1. rhombohedral CsPrSe2 (space group R-3m): an optimally tuned hybrid (remark: 4f levels left out) calculated band gap 3.25 eV
2. thortveitite-type Sc2Ge2O7: DFT-HSE06 calculated band gap 6.38 eV
3. YCrO3 (space group Pnma): DFT-HSE06 calculated band gap 4.44 eV
4. triclinic Cu2ZnSnTe3Se (space group P1): DFT-HSE06 calculated band gap 0.58 eV
5. monoclinic Dy3U2Ru4 (space group C2/m): DFT-r2SCAN (remark: 4f levels left out) calculated band gap 0.00 eV
6. Pb2TeO5 (space group C2/c): HSE06+D3 calculated band gap 3.44 eV
7. CdZnS2 (space group I-42d): DFT-HSE06 calculated band gap 2.60 eV
8. tetragonal Cu3GaSe4 (space group I-42m): DFT-HSE06 calculated band gap 0.00 eV